{"compound": "rhombohedral Sr4NiO6", "space_group": "R-3c, No. 167", "method": "r2SCAN + spin-orbit coupling", "valence spin splitting [meV]": 0.00, "valence spin splitting coefficient α [eV Å]": 0.00, "conduction spin splitting [meV]": 0.00, "conduction spin splitting coefficient α [eV Å]": 0.00}